Computed values

With GGA-PBEsol, we obtain for Ge3Si3N8 (P3) a shear modulus (Hill average) of 109.3 GPa, a Young's modulus (Hill average) of 277.7 GPa, an elastic constant C11 of 348.1 GPa and an elastic constant C12 of 130.6 GPa.
With r2SCAN+D3(BJ)-ATM, we obtain for a C atom occupying a N lattice site in ZnTiN2 (No. 122) (1 in every 16 substituted) (remark: doubtful) a calculated widest gap near the Fermi level of 1.086 eV.
Calculations on CuI2Br (P21/m) with r²SCAN yield an elastic Debye temperature of 135.7 K.
Calculations on the (001) facet of CoNi4 (No. 87) (t_film = 5.2 Å) with GGA-PBEsol yield a work function of 5.00 eV.